{"formula": "La2CaAl intermetallic", "sg": "P4mm", "xc": "MACE-MPA-0 (machine-learned potential)", "bulk modulus K [GPa]": 29}
{"formula": "Ga2AlIn2As5 (gallium aluminum indium arsenide)", "sg": "R3m", "xc": "GGA-PBEsol", "bulk modulus K [GPa]": 63}
{"formula": "InSiTe3", "sg": "C2/m", "xc": "rVV10", "bulk modulus K [GPa]": 26}
{"formula": "TiIr2In intermetallic", "sg": "P4/mmm", "xc": "PET-OMat-S (machine-learned potential)", "bulk modulus K [GPa]": 196}